Calculated properties

compound, space group, case, experimental value, method, valence band maximum below the vacuum level [eV]
NaCl-type lithium iodide(001) slab, -, 14.8 Å film, LiI (Fm-3m): ionisation energy = 7.3 eV (photoemission threshold), LAK, 6.3
antimony sulfide, -, sheet, -, AM05, 5.9
rosiaite-type calcium metaantimonate(11-20) slab, -, 5.3 Å film, -, PBE+D4, 7.2
xenotime-type scandium arsenate(110) slab, -, 9.7 Å film, -, LDA, 8.0
YScInN3, I4mm, "(110) surface, 9.4 Å film", -, LDA, 4.1
scandium indium nitride Sc3InN4, R-3m, "(11-20) surface, 8.0 Å film", -, GGA-PBEsol, 3.8
SnGe3I8, R-3m, "sheet, 1 layer", -, rVV10, 5.9
SnGeO4(100) slab, P-421m, 4.6 Å film, -, optB88-vdW, 8.3
Cs2Ga2Br3Cl3(110) slab, Fmm2, 15.0 Å film, -, r²SCAN, 5.7
4H-lead(II) iodide, -, "sheet, 1 layer", -, PBE0@PBE, 7.2
Ga6PAs5, Cm, "(010) surface, 12.1 Å film", -, GGA-PBE, 4.9
gallium(III) phosphide, -, "(110) film, about 8 Å thick, with N for the outermost P", -, HSE, 5.5